DFT results

## AlGa₂As₃ (C2)
hybrid DFT (HSE06) results
theoretical largest gap near EF: 1.787 eV
theoretical electronic gap between occupied and empty levels: 1.787 eV

## Ti6CuGa2 (P-62m), neutral Ga vacancy, 27-atom cell, from the pure elements
r2SCAN+D3(BJ)-ATM results
energy of formation: 3.15 eV

## Al₆Au₂Ba₂Si₃ (I4mm), neutral vacant aluminum site (Va_Al) (4-fold site), supercell size: 26 atoms
hybrid DFT (HSE06) results
DOS within ~0.4 eV of EF: 0.217 states/eV per atom

## RhMoTi₃ (Cmcm)
DFT-PBEsol results
cell volume per atom: 15.0 Å^3/atom

## SnIn₂SrO₆ (R3̄)
hybrid DFT (HSE06) results
theoretical minimum direct band gap: 3.980 eV

## Al₂Ta₅TiC₄ (P3̄m1)
N12 results
formation energy per atom: -0.70 eV atom⁻¹

## Au₂NiMg₄(101̄0) slab (R3̄m), slab thickness = 3.9 Å
DFT (LDA) results
E_vac − EF: 3.76 eV

## Ga₃AgSr₂ (Fmmm), zinc-on-gallium substitution (Zn_Ga) (site 1 of 2), 1 of 18 replaced
vdW-DF-C09 results
remark: doubtful: it includes the strain energy of another functional's geometry
ΔE_sub: 0.64 eV

## Fe5Ir7 (Cmmm)
hybrid DFT (HSE06) results
remark: not the ground state
magnetic moment per atom: 1.63 μB/atom

## ScSnO2 (R-3m), (11-20) surface, 9.6 Å film
hybrid DFT (HSE06) results
E_vac − EF: 3.43 eV

## AlSb (F4̄3m), germanium-on-aluminum substitution (Ge_Al), 1 of 27 replaced
PET-OMat-S (machine-learned potential) results
ΔE_sub: 0.81 eV

## Hf6FeIn2 (P-62m)
DFT (LDA) results
DOS within ~0.4 eV of EF: 1.058 states/eV per atom

## AgPdZr₄(101) slab (P4/mmm), slab thickness = 12.6 Å
r2SCAN+SOC results
remark: doubtful: it includes the strain energy of another functional's geometry
surface energy: 1.98 J/m^2

## Ta5NbCd4 (Cmmm)
PET-MAD-S 1.6 (machine-learned potential) results
Hill-averaged shear modulus GH: 52.81 GPa
Young's modulus E in the Hill approximation: 138.2 GPa
maximum zone-centre vibrational frequency of the computational cell: 218.1 1/cm
energy relative to the composition-weighted average of Ta₃Cd₂ and Nb₃Cd₂ in their I4/mmm forms: -1.572 meV/atom
νH: 0.308
longitudinal wave velocity of the polycrystalline aggregate: 3.888 km/s

## Cd₂BeMgTe₄ (Cm), neutral vacant beryllium site (Va_Be), supercell size: 48 atoms
hybrid DFT (HSE06) results
theoretical largest gap near EF: 2.069 eV

## Co₂MoTi₃Si₂Ge (Pm)
r2SCAN+rVV10 results
remark: doubtful: the cell and its end members may not have kept one structure
energy relative to the composition-weighted average of Ti₃MoCo₂Si₃ and Ti₃MoCo₂Ge₃ in their Amm2 forms: -18.70 meV/atom

## Al₆Rh₃Co₂Ru (Pmm2)
DFT (r2SCAN) results
cell volume per atom: 12.6 Å^3/atom

## ordered Ti₂CS₀.₅Se₀.₅(112̄0) slab (P6̄m2), slab thickness = 8.0 Å
BEEF-vdW results
E_vac − EF: 4.21 eV

## Cd3Zn2S4Te (C2)
DFT (r2SCAN) results
length of lattice vector a: 5.814 angstrom
cell parameter along the b axis: 29.19 angstrom
cell parameter along the c axis: 4.090 angstrom

## Rb2NbSeCl5 (I4mm), neutral Rb vacancy, 36-atom cell, from the pure elements
SevenNet-l3i5 (machine-learned potential) results
energy of formation: 3.31 eV

## Cd2HgO3 (Imm2)
HLE17 results
CBM effective mass: 0.09 m_0

## AuPdSc₂ (P4/mmm), neutral vacant palladium site (Va_Pd), supercell size: 32 atoms
SOGGA11 results
DOS within ~0.4 eV of EF: 0.746 states/eV per atom

## Al₃Y₂Si₂(001) slab (C2/m), slab thickness = 6.4 Å
DFT-PBEsol results
DOS within ~0.2 eV of EF: 0.359 states/eV per atom

## ordered FeGa₀.₂₅Al₀.₇₅ (Pmmm)
optB88-vdW results
DOS within ~0.4 eV of EF: 1.129 states/eV per atom
spin polarization near EF: -52.38 %
maximum spin magnetic moment on a single atom: 0.919 μB

## ordered ZnSnP₁.₅Sb₀.₅ (C2)
DFT-PBEsol results
formation energy per atom: -0.12 eV atom⁻¹

## huntite-type Fe₃LaB₄O₁₂, sulfur-on-oxygen substitution (S_O) (site 3 of 3), 8.33% S doping
PBEsol+SOC results
remark: not the ground state
cell spin magnetic moment: 14.98 μB
maximum spin magnetic moment on a single atom: 4.037 μB
largest absolute orbital contribution to an atom's magnetic moment: 0.024 μB

## Zn₃AgRh₂(010) slab (Cmmm), slab thickness = 19.0 Å
vdW-DF3-opt1 results
E_vac − EF: 5.01 eV

## Fe₆MnGe₆(101̄1) slab (P6/mmm), slab thickness = 11.3 Å
DFT-PBEsol results
magnetic moment per atom: 1.06 μB/atom

## V2Se3 (P-1), (001) surface, 7.8 Å film
PET-OMat-S (machine-learned potential) results
remark: not the ground state
surface energy: 0.31 J/m^2

## ordered Sn₀.₇₅Ge₀.₂₅Te (Amm2)
r2SCAN+rVV10 results
ρ_calc: 6.249 g/cm^3
average nearest-neighbor distance: 2.903 angstrom
length of lattice vector a: 6.230 angstrom
cell parameter along the b axis: 6.241 angstrom
cell parameter along the c axis: 12.84 angstrom
avg. distance from Ge to its 6 NNs: 3.100 angstrom

## CaMgCu (Pbcm), Al substituting for Mg, 1 in 8
DFT-PBEsol results
ΔE_sub: -0.47 eV

## ordered SrMg₀.₅Zn₀.₅ (Fm3̄m)
DFT (r2SCAN) results
DOS within ~0.4 eV of EF: 0.772 states/eV per atom